DFT results

With a mean-field microkinetic model on rev-vdW-DF2 (worse than guessing on published processes), we obtain for thermal ALD of Al3Sc on Al/Sc-terminated Al3Sc(111) from ScCp2Cl, then Al(N(CH3)2)3, then H2 (doses: 10 Pa for 2 s then 100 Pa for 10 s then 100 Pa for 10 s, with 5 s purges) (remark: this model missed its lab check; the model has no sink for the precursor's carbon, so any that stays limits growth; saturation is unsure, as dense layers rebuild the surface; no growth of Al3Sc, with solid ScN favoured; that may be false, as this functional puts deposition too far uphill; not yet steady) a net GPC (Al, 300 °C) of 0.00 atoms/nm² and a net GPC (Sc, 300 °C) of 0.029 atoms/nm².

With r2SCAN+rVV10, we obtain for bis(cyclopentadienyl)ruthenium adsorbed on a full inhibitor layer of aniline (bound by aniline → C6H6N* + ½ H2; 1.9 per nm²), less one molecule per cell, on bare Ru(0001) (1.57 nm² cell) (remark: not checked against measurements) an adsorption energy for molecular (undissociated) adsorption, negative if favourable of -2.40 eV.

With DD-PBE0 on HSE06 geometries, we obtain for the B-vacancy pair (B_Ga–V_Ga) in hexagonal gallium(III) nitride (charge 0, spin 3/2, about C1 symmetry, nucleus: B with 4 N at 1.60 to 1.66 Å, part of the defect, 1.6 Å from the atom with the most spin) an isotropic ¹¹B hyperfine coupling constant of -7.15 MHz, an A_dip(¹¹B) (A∥ = A_iso + 2A_dip) of 0.93 MHz, a CQ(¹¹B) of -0.22 MHz and a N↑ − N↓ in the atom's Voronoi cell of -0.011 electrons.

With optB88-vdW//rev-vdW-DF2, we obtain for the reaction (Cp)* → CHCHCHCHCH* on Ni/Si-terminated NiSi(010) (axes b < a < c) (remark: the same calculation in rev-vdW-DF2 missed its lab check; the barrier may be too low, as DFT didn't follow the whole path) an intrinsic activation energy of the surface step, from the adsorbed reactant of 1.26 eV.

Calculations on an O vacancy near the SiO₂/4H-SiC interface on the polar basal-plane faces (0.9 Å into the amorphous SiO2 from interface 1, the Si face, (0001), of 4H-SiC against SiO2, at a site bonded to 2 Si) with hybrid DFT (HSE06) (remark: one site in one model; a metastable level; this method missed its lab check) yield an E(+2/+1) − EV in terms of the 4H-SiC valence band edge of 0.94 eV, a +2/+1 transition level below the CBM of 4H-SiC of 2.19 eV, an Et − Ev (+2/+1), a-SiO₂ of 3.16 eV and a conduction band minimum of amorphous SiO₂ minus the (+2/+1) charge transition level of 4.31 eV.

With B2GP-PLYP-D3(BJ)//ωB97X-D3(BJ), we obtain for gaseous GeMe(NH2)2 (name: diamido(methyl)germanium) (remark: not checked against measurements) a VIE of 6.96 eV, an adiabatic ionization potential of 5.83 eV, an electron affinity at the fixed neutral geometry of 0.58 eV, an adiabatic EA of 1.33 eV and a VDE of the anion of 2.22 eV.

Calculations on wz-GaN:Ca,Ta with 33.3% Ca and 16.7% Ta as percentages of all cation sites (stress-free, one quasi-random Ga24Ca16Ta8N48 cell, single domain) with r2SCAN+rVV10 (remark: this method missed its lab check; uncertain, as one strain is very soft) yield a d31 piezoelectric coefficient of -8.5 pm/V and a d15 piezoelectric coefficient of -7.5 pm/V.

Calculations on the initial uptake of tricarbonyl(trimethylenemethane)ruthenium after the inhibitor 1-hexyne (100 Pa; a layer with a one-molecule gap in each cell wherever it stays) on bare TiN(100) against amorphous SiO₂ terminated by 4.1 OH per nm² (precursor at 10 Pa) with transition-state theory on optB88-vdW//r2SCAN+rVV10 (no better than guessing on published processes) (remark: r2SCAN+rVV10 missed its lab check on sticking probabilities; first steps on ideal surfaces, not a film's selectivity; one patch of a glass that a learned potential made; the limits are for a further step that takes 1 s or no time; the reference surface relaxed to a lower form; the slab has a lower form; this approach missed its lab check on selectivity; uptake on TiN(100) is rough) yield a log₁₀ of uptake rate on TiN(100) over SiO₂ (lower limit, 150 °C) of -10.9, a log₁₀ of uptake rate on TiN(100) over SiO₂ (lower limit, 250 °C) of -11.3, a log₁₀ of uptake rate on TiN(100) over SiO₂ (lower limit, 350 °C) of -11.4, an upper bound on log10(r_TiN(100)/r_SiO₂) at 150 °C of 2.0, an upper bound on log10(r_TiN(100)/r_SiO₂) at 250 °C of 4.0 and an upper bound on log10(r_TiN(100)/r_SiO₂) at 350 °C of 5.7.

With rev-vdW-DF2, we obtain for MoOCl2 adsorbed on Mo(111) a shortest bond from adsorbate Mo to surface Mo of 2.56 Å, a shortest interfacial Cl–Mo bond, adsorbate Cl to surface Mo of 2.40 Å, a shortest interfacial O–Mo bond, adsorbate O to surface Mo of 2.03 Å, a maximum Mo–Cl bond distance in the adsorbate of 2.56 Å and a d(Mo–O) in the adsorbate of 1.98 Å.

With ωB97M-V//ωB97X-D3(BJ), we obtain for the gas-phase ion-pair formation e⁻ + InMe2 → InMe⁺ + CH3⁻ + e⁻ (remark: not checked against measurements) a thermochemical threshold at 0 K of 8.47 eV.

Calculations on an O atom (bonded to 1 In, 1 Ga and 1 Zn; 1.94 Å from the defect) at interstitial H (charge -1; as a hydroxyl; nearest metals Ga at 2.4 Å, In at 2.8 Å, In at 2.8 Å, Ga at 2.9 Å and Zn at 2.9 Å) in amorphous InGaZnO4 of low density (5.53 g/cm³) with HSE06 on r2SCAN geometries (remark: such values missed their lab check; a learned potential made the glass; it may ionize in a larger cell; metals trap two of the electrons, and in HSE06 such forms are almost never as stable as charge +1; includes a lasting rearrangement of the glass) yield a ¹⁷O quadrupole coupling constant (C_Q) of 5.02 MHz.

Calculations on Pca21-phase ZrO₂ doped with 6.25% Gd and 6.25% Sc (cation-site basis) and containing 3.12% compensating O vacancies (O-site basis) (stress-free, one quasi-random Zr28Gd2Sc2O62 cell, lowest unconstrained path found for polarization reversal in 32 formula units) with HSE06 on r2SCAN+rVV10 geometries (remark: not checked against measurements; a more distorted form of the stress-free polar phase is lower) yield an activation barrier for ferroelectric switching of 17.1 meV per formula unit.

Calculations on the etch step (*Si)2(*SiF)Si• + CHF3(g) → (*Si)2(*SiF)SiF + CHF2(g) (the dangling bond taking F from CHF3) on F-terminated Si(100)-(2×1), one F per dimer atom (1.18 nm² cell) with r2SCAN+rVV10 (remark: not checked against measurements) yield a reactant adsorption energy before reaction (negative means binding) of -0.33 eV, an energy of the separated products relative to the separated reactants of -0.28 eV, an energy of the adsorbed products relative to the separated reactants, before desorption of -0.62 eV and an energy change on desorption of the gaseous product of 0.34 eV.

With r2SCAN+rVV10//rev-vdW-DF2, we obtain for the Al-terminated (110) facet of γ-phase TiAl with adsorbed C atoms (1.37 nm² cell) (remark: not checked against measurements; the surface itself rearranges; lies above a mixture of thinner and denser layers in rev-vdW-DF2; the slab's lower magnetic state isn't used) an average formation energy per adsorbate at a coverage of 4.4 nm⁻², relative to gas-phase CH₄ and H₂ of 1.57 eV and an average formation energy per adsorbate at a coverage of 6.6 nm⁻², relative to gas-phase CH₄ and H₂ of 1.56 eV.

Calculations on Mo at the C position in 4H-silicon carbide (P6₃mc) (4H polytype, hexagonal (h) C site, charge +2, Mo relaxed off the site, like an interstitial beside a vacancy, no free-carrier scattering, 1e20 defects/cm³) with PBEsol (partly with r2SCAN force constants) + T-matrix and Boltzmann transport (remark: the same calculation in r2SCAN missed its lab check on dopants that give free carriers; the defect's scattering is probably a little low; from a small supercell, whose images affect the defect strongly) yield a phonon thermal conductivity normal to the c-axis at 300 K of 114 W m-1 K-1 and a lattice contribution to the thermal conductivity in the c direction at 300 K of 108 W m-1 K-1.

Calculations on an O atom (bonded to 3 In; 1.72 Å from the defect) at interstitial H (charge +1; as a hydroxyl; nearest metals In at 2.4 Å, In at 2.6 Å, In at 2.8 Å, In at 2.9 Å and In at 3.4 Å) in amorphous InGaZnO_x (In/Ga/Zn molar ratio 3/1/2) with DFT (r2SCAN) (remark: such values missed their lab check; a learned potential made the glass) yield a ¹⁷O quadrupole coupling constant (C_Q) of 3.80 MHz and an EFG tensor asymmetry of 0.59.